hexagonal gallium mononitride, Ga-site Be (Be_Ga), charge 0, spin 1/2, about C3v symmetry, nucleus: Ga with 4 N at 1.93 to 1.95 Å, 1.94 Å from the atom with the most spin, mean of 3 alike | HSE06 hybrid DFT | ⁶⁹Ga nuclear quadrupole coupling eQV_zz/h: 14.0 MHz | asymmetry parameter η: 0.20 | ∫(ρ↑ − ρ↓) dV over the atom's Voronoi cell: -0.005 electrons | s-orbital spin population in the atom's PAW sphere: -0.005 electrons | atomic p spin population ρp (PAW sphere): -0.011 electrons | d contribution to the site's PAW-sphere spin magnetisation: 0.009 electrons
monoclinic gallium sesquioxide, Ga-site Be neighboring Ga-site Li (Be_Ga–Li_Ga), charge 0, spin 1/2, on the Ga site with 4 O at a mean 1.84 Å and the Ga site with 4 O at a mean 1.84 Å, about C1 symmetry, nucleus: Ga with 6 O at 1.94 to 2.09 Å, 3.23 Å from the atom with the most spin | PBEsol on HSE06 geometries | ⁶⁹Ga nuclear quadrupole coupling eQV_zz/h: -19.2 MHz | ∫(ρ↑ − ρ↓) dV over the atom's Voronoi cell: -0.002 electrons